Calculated properties

| formula | space group | system | functional | remark | result |
|---|---|---|---|---|---|
| clean Si0.5Ge0.5(100)-p(2×2) with buckled dimers | - | As atom (bonded to 3 H, and to Si of the surface) of intact adsorbed AsH3, θ = 0.82 nm⁻² | r2SCAN on r2SCAN+rVV10 geometries | one random arrangement of the alloy; at best metastable, as a reacted form is lower | ground-state Bader charge of As 0.56 e; Bader atomic charge q(As) in the core-hole final state, hole charge counted 0.30 e; number of electrons gained by the adsorbate on core-hole formation from Bader analysis, which overestimates the charge transfer 0.49 |
| fluorinated monoclinic HfO2(001), with 7.6 bridging F per nm² | - | As atom (bonded to 3 H, and to Hf of the surface) of intact adsorbed AsH3, coverage 0.95 per nm² | r2SCAN on r2SCAN+rVV10 geometries | one of several forms of this termination; the surface is metastable, as it has a lower form | ground-state Bader charge of As 0.71 e; Bader atomic charge q(As) in the core-hole final state, hole charge counted 0.52 e; number of electrons gained by the adsorbate on core-hole formation from Bader analysis, which overestimates the charge transfer 0.17 |
| bare β-Si3N4(0001) | - | As atom (in AsH; bonded to H, and to N and Si of the surface) of reacted AsH3 (split into AsH (on N and Si), H (on Si) and H (on N)), coverage 0.67 per nm² | r2SCAN on r2SCAN+rVV10 geometries | the surface is metastable, as it has a lower form; other products may be lower | ground-state Bader charge of As 0.36 e; Bader atomic charge q(As) in the core-hole final state, hole charge counted 0.28 e; number of electrons gained by the adsorbate on core-hole formation from Bader analysis, which overestimates the charge transfer 0.78 |
| zinc-blende gallium(III) arsenide | #216 | antisite As on the Ga sublattice neighboring antisite As on the Ga sublattice, net charge +2 e | r²SCAN | - | Bader charge on a single As atom at 1.1 Å from the defect centre -0.31 e; mean QTAIM charge q(As) of 2 atoms 2.3 Å from the centre of the defect 0.10 e; mean QTAIM charge q(As) of 4 atoms 3.3 Å from the centre of the defect -0.46 e; Bader charge on a single Ga atom at 3.3 Å from the defect centre 0.65 e; Bader charge on a single Ga atom at 3.5 Å from the defect centre 0.67 e; mean QTAIM charge q(As) of 2 atoms 4.5 Å from the centre of the defect -0.48 e |
| cubic aluminum arsenide | - | Al vacancy neighboring Si replacing Al, net charge -2 e | r²SCAN | leaves out electrons in basins with no nucleus | Bader charge on a single As atom at 4.2 Å from the defect centre -1.69 e; mean QTAIM charge q(Al) of 2 atoms 4.4 Å from the centre of the defect 1.96 e; mean QTAIM charge q(Al) of 4 atoms 5.2 Å from the centre of the defect 1.97 e; Bader charge on a single Al atom at 5.9 Å from the defect centre 1.97 e |